formula & functional & result \\
\hline
B substituting for Si in atomic layer 1 of the interface between amorphous Ti₀.₅₀Si₀.₅₀ and Si (site 1, coordinated by 1 Ti and 4 Si, sample 23) & HSE06 with spin–orbit coupling & E_seg (bulk → site) -0.89 eV; Φ_Bn shift 0.210 eV \\
a-Ti₀.₅₀Si₀.₅₀/Si contact sample 1 with interstitial S in the film (site 2, neighbors: 1 Ti, 4 Si) & HSE06 with spin–orbit coupling & E_seg (bulk → site) -2.80 eV; Φ_Bn shift 0.069 eV \\
a-Ti₀.₅₀Ge₀.₅₀/Ge (contact sample 2, dopant: As_Ge, plane 3, site 1, NN: 4 Ge) & r²SCAN (VASP, unrelaxed, k points: 2) & E_seg (bulk → site) -0.42 eV; Φ_Bn shift -0.506 eV \\
Al for Si in plane 1 (site 2, with 1 Ti, 2 Ge and 2 Si as neighbours) at a contact of amorphous Ti0.33(Si,Ge)0.67 on Si0.5Ge0.5, sample 2 & r²SCAN (our DFT code, on VASP's structure) & E_seg (bulk → site) -0.33 eV; Φ_Bn shift 0.180 eV \\
As for Si in the film (site 8, with 7 Ti and 1 Si as neighbours) at a contact of amorphous Ti0.50Si0.50 on Si, sample 1 & r²SCAN (VASP, relaxed) & E_seg (bulk → site) -1.16 eV; Φ_Bn shift 0.009 eV; dopant-induced volume change 2.35 Å³ \\
in-film In-on-Si substitution with 5 Ti and 3 Si neighbours at the a-Ti₀.₅₀Si₀.₅₀-on-Si contact (site 10, wide sample 6) & HSE06 with spin–orbit coupling & E_seg (bulk → site) -0.92 eV; Φ_Bn shift -0.002 eV \\
Sb for Si in plane 1 (site 2, with 2 Ge and 2 Si as neighbours) at a contact of amorphous Ti0.50(Si,Ge)0.50 on Si0.5Ge0.5, sample 11 & r²SCAN (VASP, relaxed) & E_seg (bulk → site) -1.04 eV; Φ_Bn shift -0.490 eV; dopant-induced volume change 10.2 Å³ \\
Ga substituting for Ge in an amorphous Ti₀.₅₀(Si,Ge)0.50 contact film on Si₀.₅Ge₀.₅ (sample 3, site 13, 8 Ti and 1 Si neighbors) & r²SCAN (VASP, relaxed) & E_seg (bulk → site) -0.12 eV; Φ_Bn shift 0.000 eV; dopant-induced volume change 0.391 Å³ \\
Ga for Si in plane 3 (site 4, with 4 Si as neighbours) at a contact of amorphous Ti0.33Si0.67 on Si, sample 2 & r²SCAN (VASP, relaxed, k points: 4, spin orbit: False) & E_seg (bulk → site) -0.61 eV; Φ_Bn shift 0.460 eV; dopant-induced volume change -1.28 Å³ \\
As substituting for Ge in plane 4 (site 3, 1 Ge and 3 Si neighbors) at the a-Ti₀.₅₀(Si,Ge)0.50/Si₀.₅Ge₀.₅ interface, sample 2 & r²SCAN (VASP, unrelaxed, k points: 8) & E_seg (bulk → site) -0.41 eV; Φ_Bn shift -0.356 eV \\
B substituting for Si in atomic plane 3 of the interface between amorphous Ti₀.₆₂(Si,Ge)0.38 and Si₀.₅Ge₀.₅ (site 2, coordinated by 2 Ge and 2 Si, sample 1) & HSE06 with spin–orbit coupling & E_seg (bulk → site) -0.45 eV; Φ_Bn shift 0.510 eV \\
S for Si in plane 3 (site 1, with 3 Ge and 1 Si as neighbours) at a contact of amorphous Ti0.33(Si,Ge)0.67 on Si0.5Ge0.5, sample 4 & r²SCAN (VASP, relaxed, k points: 4) & E_seg (bulk → site) -1.09 eV; Φ_Bn shift -0.483 eV; dopant-induced volume change 1.31 Å³ \\
P substituting for Si in atomic plane 3 of the interface between amorphous Ti₀.₅₀(Si,Ge)0.50 and Si₀.₅Ge₀.₅ (site 1, coordinated by 3 Ge and 1 Si, sample 7) & r²SCAN (VASP, relaxed, k points: 4) & E_seg (bulk → site) -0.59 eV; Φ_Bn shift -0.800 eV; dopant-induced volume change -0.879 Å³ \\
a-Co₀.₅₀Si₀.₅₀/Si (contact sample 2, dopant: P_Si, plane 3, site 1, NN: 4 Si) & HSE06 with spin–orbit coupling & E_seg (bulk → site) -0.98 eV; Φ_Bn shift -0.760 eV \\
a-Ti₀.₃₃Si₀.₆₇/Si (contact sample 4, dopant: Sn_Si, plane 2, site 2, NN: 4 Si) & HSE06 with spin–orbit coupling & E_seg (bulk → site) 0.04 eV; Φ_Bn shift -0.024 eV \\
a-Pt₀.₅₀Si₀.₅₀/Si (contact sample 2, dopant: P_Si, plane 2, site 4, NN: 4 Si) & r²SCAN (our DFT code, on VASP's structure, k points: 4, spin orbit: False) & E_seg (bulk → site) -0.89 eV; Φ_Bn shift -0.345 eV \\
P substituting for Si in atomic plane 2 of the interface between amorphous Ni₀.₅₀(Si,Ge)0.50 and Si₀.₅Ge₀.₅ (site 1, coordinated by 3 Ge and 1 Si, sample 4) & r²SCAN (VASP, relaxed) & E_seg (bulk → site) -1.02 eV; Φ_Bn shift -0.265 eV; dopant-induced volume change -1.35 Å³ \\
Al for Si in plane 4 (site 3, with 4 Si as neighbours) at a contact of amorphous Ti0.50Si0.50 on Si, wide sample 3 & r²SCAN (our DFT code, unrelaxed) & E_seg (bulk → site) -0.82 eV; Φ_Bn shift 0.276 eV \\
As for Si in plane 4 (site 2, with 4 Si as neighbours) at a contact of amorphous Co0.50Si0.50 on Si, sample 2 & r²SCAN (our DFT code, on VASP's structure, cells: 2) & E_seg (bulk → site) -0.74 eV; Φ_Bn shift -0.810 eV \\
Sb_Si in the film at the a-Ti₀.₅₀Si₀.₅₀/Si interface (sample 10, site 1, neighbors: 1 Ti, 3 Si) & HSE06 with spin–orbit coupling & E_seg (bulk → site) -0.73 eV; Φ_Bn shift -0.139 eV \\
Se substituting for Si in atomic plane 3 of the interface between amorphous Ti₀.₃₃(Si,Ge)0.67 and Si₀.₅Ge₀.₅ (site 1, coordinated by 3 Ge and 1 Si, sample 4) & r²SCAN (our DFT code, on VASP's structure, k points: 4) & E_seg (bulk → site) -1.18 eV; Φ_Bn shift -0.544 eV \\
Sb for Si in plane 3 (site 4, with 4 Si as neighbours) at a contact of amorphous Mo0.33Si0.67 on Si, sample 2 & HSE06 with spin–orbit coupling & E_seg (bulk → site) -0.95 eV; Φ_Bn shift -0.491 eV \\
C substituting for Si in atomic layer 2 of the interface between amorphous Ti₀.₅₀Si₀.₅₀ and Si (site 4, coordinated by 1 Ti and 4 Si, sample 7) & r²SCAN (our DFT code, unrelaxed) & E_seg (bulk → site) 0.42 eV; Φ_Bn shift 0.028 eV \\
a-Ni₀.₅₀Si₀.₅₀/Si (contact sample 3, dopant: B_Si, plane 1, site 1, NN: 4 Si) & HSE06 with spin–orbit coupling & E_seg (bulk → site) -0.46 eV; Φ_Bn shift 0.049 eV \\
In substituting for Si in atomic plane 2 of the interface between amorphous Ti₀.₃₃(Si,Ge)0.67 and Si₀.₅Ge₀.₅ (site 1, coordinated by 1 Ge and 3 Si, sample 4) & r²SCAN (our DFT code, on VASP's structure, k points: 4, spin orbit: False) & E_seg (bulk → site) -0.95 eV; Φ_Bn shift 0.245 eV \\
C for Si in plane 2 (site 1, with 2 Ge and 2 Si as neighbours) at a contact of amorphous Ti0.62(Si,Ge)0.38 on Si0.5Ge0.5, sample 1 & HSE06 with spin–orbit coupling & E_seg (bulk → site) -0.08 eV; Φ_Bn shift -0.008 eV \\
P for Si in plane 1 (site 5, with 1 Ti and 4 Si as neighbours) at a contact of amorphous Ti0.50Si0.50 on Si, wide sample 6 & HSE06 with spin–orbit coupling & E_seg (bulk → site) -0.57 eV; Φ_Bn shift -0.064 eV \\
Sn substituting for Si in atomic plane 1 of the interface between amorphous Ti₀.₃₃(Si,Ge)0.67 and Si₀.₅Ge₀.₅ (site 1, coordinated by 2 Ge and 2 Si, sample 2) & HSE06 with spin–orbit coupling & E_seg (bulk → site) -0.12 eV; Φ_Bn shift -0.049 eV \\
Ga for Si in plane 2 (site 2, with 4 Si as neighbours) at a contact of amorphous Ni0.50Si0.50 on Si, sample 3 & HSE06 with spin–orbit coupling & E_seg (bulk → site) -0.39 eV; Φ_Bn shift 0.215 eV \\
B for Ge in plane 2 (site 2, with 4 Ge as neighbours) at a contact of amorphous Ti0.50Ge0.50 on Ge, sample 1 & HSE06 (our DFT code, unrelaxed, k points: 2) & E_seg (bulk → site) -0.02 eV; Φ_Bn shift 0.356 eV \\
P substituting for Si in atomic layer 1 of the interface between amorphous Ni₀.₅₀Si₀.₅₀ and Si (site 3, coordinated by 2 Ni and 2 Si, sample 2) & r²SCAN (VASP, unrelaxed, k points: 2) & E_seg (bulk → site) -0.55 eV; Φ_Bn shift -0.280 eV \\
Sb for Si in plane 2 (site 1, with 4 Si as neighbours) at a contact of amorphous Ni0.50Si0.50 on Si, sample 3 & r²SCAN (our DFT code, on VASP's structure, k points: 4, spin orbit: False) & E_seg (bulk → site) -0.75 eV; Φ_Bn shift -0.543 eV \\